Computed values

We ran r2SCAN+D3(BJ) on Bi6SeS5Te3 (Cm) and found that its average volume per atom is 29.1 Å³/atom.
When Nb2TiCN2 (I4/mmm) is calculated with MACE-MPA-0 (machine-learned potential), the average volume per atom is 10.7 Å³/atom.
We ran GGA-PBEsol on Zn2SrRb2Se4 (C2/m) and found that its average volume per atom is 28.7 Å³/atom.
We ran r2SCAN+rVV10 on Si4SeS3 (C2) and found that its average volume per atom is 24.5 Å³/atom.
We ran GGA-PBEsol on Ni3Pt2Fe3Mn2 (P4mm) (remark: not the ground state) and found that its average volume per atom is 11.9 Å³/atom.
When CuAgF6 (C2) is calculated with GGA-PBEsol, the average volume per atom is 12.1 Å³/atom.
We ran GGA-PBEsol on ZrHf2NaO6 (Cm) and found that its average volume per atom is 12.5 Å³/atom.
When Ni2Pd2TiZr2As4 (Pm) is calculated with PET-OMat-S (machine-learned potential), the average volume per atom is 16.9 Å³/atom.